{"compound": "NaAlSe2", "space_group": "I-42d", "system": "(110) slab, 7.0 Å thick", "method": "DFT-PBEsol", "conduction band minimum below the vacuum level [eV]": 2.87}
{"compound": "rock-salt LaAs", "space_group": "Fm-3m", "method": "DFT-PBEsol", "max. Γ phonon freq. (computed cell) [cm⁻¹]": 153.0}
{"compound": "ScHfMo4", "space_group": "F-43m", "system": "W replacing Mo, 1/16 substitution", "method": "r2SCAN+SOC", "density of states N(E) averaged over approximately EF ± 0.4 eV [states/eV per atom]": 0.783}
{"compound": "Fe3Ir8", "space_group": "C2/m", "method": "PET-OMat-S (machine-learned potential)", "bulk modulus K [GPa]": 249}